## ordered HfVSi0.75Ge0.25 in Amm2
SOGGA results
remark: doubtful: it includes the strain energy of another functional's geometry
ΔH_mix relative to HfVGe (I4/mmm) and HfVSi (I4/mmm): -0.600 meV/atom